DFT results

When the O hop in model B, entry 9 (Si(001)/SiO2 interface, path Si(0)-Si(+2)-NH with NH replacing O, r(Si-Si) = 2.33 Å, θ(Si-O-Si) = 137°) at ε = +2.0% is calculated with r2SCAN (VASP, on a learned potential's structure, mesh: 2), the defect formation energy relative to the atom in c-Si is -0.906 eV and the reaction energy of the hop is 4.06 eV.
When a Σ3(112) grain boundary in W with Si for its tight atom, in a 2-fold cell is calculated with r2SCAN (our DFT code, relaxing), the energy of segregation per defect is -0.416 eV, the specific grain-boundary energy is 0.547 J/m², the excess volume is 0.620 angstrom and the grain boundary specific resistivity is 1.578 fΩ m².